K3Nb2BiO9 (P-3m1) by MACE-MPA-0 (machine-learned potential) -> minimum optical phonon frequency ω_min at the Γ point (imaginary modes negative) -31.05 cm^-1
NiCu2Sn4 (C2/m) by PET-OMat-S (machine-learned potential) -> minimum optical phonon frequency ω_min at the Γ point (imaginary modes negative) 52.92 cm^-1